{"formula": "C interstitial near the SiO2/4H-SiC(11-20) interface", "case": "0.9 Å into the amorphous SiO2 from interface 1, bonded to 1 C + 1 O at charge +2, bonded to 1 O at charge -2", "xc": "HSE06", "remark": "one site in one model; one charge is only metastable; includes a wider rearrangement of the stack; the defect moves or rebonds away from this site; not converged with the cell's size; its depth differs with its charge; this method missed its lab check; includes rebonding", "mass-weighted displacement ΔQ between the charge states (0/-2) [amu^½ Å]": 10.0}
{"formula": "RbAu5", "sg": "P6/mmm", "case": "r2SCAN structure", "xc": "HSE06 + Boltzmann transport with a constant mean free path", "remark": "not checked against measurements", "transverse orbital magnetoresistance Δρ/ρ (averaged over three axes, with field times mean free path at 100 T nm) [%]": 2.3, "transverse orbital magnetoresistance Δρ/ρ (averaged over three axes, with field times mean free path at 1000 T nm) [%]": 49, "longitudinal orbital magnetoresistance Δρ/ρ (averaged over three axes, with field times mean free path at 100 T nm) [%]": 1.1, "longitudinal orbital magnetoresistance Δρ/ρ (averaged over three axes, with field times mean free path at 1000 T nm) [%]": 19}